Simulation summary

amorphous InGaZnO4 (cooled at 270 K/ps), In atom (bonded to 6 O; 3.93 Å from the defect) at an O vacancy (charge 0; the missing O was bonded to 2 In and 2 Zn; nearest metals Zn at 1.7 Å, In at 1.9 Å, In at 2.1 Å, Zn at 2.6 Å and Zn at 3.2 Å) | HSE06 on r2SCAN geometries (remark: such values missed their lab check, which had only other elements; a learned potential made the glass) | quadrupole coupling C_Q of ¹¹⁵In -169 MHz
silyl-transfer reaction MoO₂F₂ + SiH₂Cl₂ → MoO₂(SiHCl₂)F + HF in the gas phase | transition-state theory with Eckart tunneling on CCSD(T)//ωB97X-D3(BJ) (remark: not checked against measurements; its basis overbinds saddles with such heavy atoms, so the barrier is probably too low) | log10 of the rate constant in cm³ molecule⁻¹ s⁻¹ (100 °C, high-pressure limit) -38.1 | log10 of the rate constant in cm³ molecule⁻¹ s⁻¹ (200 °C, high-pressure limit) -33.0 | log10 of the rate constant in cm³ molecule⁻¹ s⁻¹ (300 °C, high-pressure limit) -29.7 | log10 of the rate constant in cm³ molecule⁻¹ s⁻¹ (400 °C, high-pressure limit) -27.4
rutile TiO2 [P42/mnm], vacancy of Ti, charge 0, spin 1, about C1 symmetry, nucleus: O with 1 O at 1.21 Å, part of the defect and with the most spin | PBEsol on HSE06 geometries (remark: the state is in doubt) | isotropic ¹⁷O hyperfine coupling a -18.2 MHz | axial ¹⁷O hyperfine coupling b (A∥ = a + 2b) 45.0 MHz | quadrupole coupling eQVzz/h of ¹⁷O -8.69 MHz | net spin on the atom (in its Voronoi cell) 0.982 electrons
gas-phase reaction GeMe2(OMe)2 → GeMe2(OMe) + OMe | a collision-limit estimate on ωB97M(2)//PBE0-D3(BJ) (remark: not checked against measurements) | log10 of an upper bound on the high-pressure rate constant in s⁻¹ (200 °C) -24.8 | log10 of an upper bound on the high-pressure rate constant in s⁻¹ (300 °C) -17.0 | log10 of an upper bound on the high-pressure rate constant in s⁻¹ (400 °C) -11.6